Calculated properties

| formula | method | remark | log10 k (k in s⁻¹) for crossing the sheet's penetration barrier at 25 °C, starting from the landing site | log10 k₀ (s⁻¹) for barrier crossing through the sheet from the landing site at 25 °C | log10 k (k in s⁻¹) for crossing the sheet's penetration barrier at 400 °C, starting from the landing site | log10 k₀ (s⁻¹) for barrier crossing through the sheet from the landing site at 400 °C |
|---|---|---|---|---|---|---|
| one Br atom on free-standing monolayer h-BN, single B vacancy with 3 rim atoms replaced by O | transition-state theory on r2SCAN+rVV10 | not checked against measurements; bonds of the sheet break open; the atom probably desorbs more easily than it passes; rough, by a factor of ten or more; no tunnelling | -71.6 | 10.9 | -25.6 | 10.9 |